compound, system, method, remark, result
Al(CH3)2Cl on the Al/Ni-terminated (110) surface of NiAl, -, RPBE//rev-vdW-DF2, the same calculation in rev-vdW-DF2 missed its lab check, "binding energy to the surface (negative if bound) -0.26 eV; energy of formation from Al(s), CH4(g), HCl(g) and H2(g) -0.01 eV"
a-Al2O3 (7.2 F/nm²), "C atom (bonded to H and 2 C; one of 3 alike) of intact adsorbed pyridine, adsorbed at a surface density of 0.90 × 10¹⁴ per cm²", r2SCAN on r2SCAN+rVV10 geometries, "one small patch, and a learned potential made the glass; the surface is metastable, as it has a lower form", "Bader effective charge of carbon in the ground state -0.05 e; Bader atomic charge q(C) in the core-hole final state, hole charge counted -1.24 e; adsorbate Bader electron gain in the core-hole state (overstates charge transfer) 0.08; range of initial-state C 1s core-level shifts among like atoms (max − min) 0.38 eV"